Simulation summary

Crystal; Theory; Remark; H–H distance at the transition state (breaking bond) [Å]; Forming H-F bond distance at the TS [Å]; Magnitude of the imaginary vibrational wavenumber at the saddle point, slab kept rigid [cm^-1]; net QTAIM charge on the adsorbate in the transition state [e]; ZPE correction to Ea,fwd [eV]
H2* + F* → HF* + H* on an Al/Ru-terminated RuAl(110) slab; rev-vdW-DF2; "DFT didn't follow the whole path; the saddle is mainly another motion than the bond's breaking"; 1.62; 0.97; 33; -0.36; 0.05